Computed values

| Formula | Space group | System | Functional | Result |
|---|---|---|---|---|
| Ni6Sc2Si | C2/m | - | PBEsol | volume 12.7 Å³/atom |
| Mo | Pm-3n | (001) surface, 3.1 Å film | r2SCAN | density of states within about 0.2 eV of the Fermi level 0.920 states/eV per atom |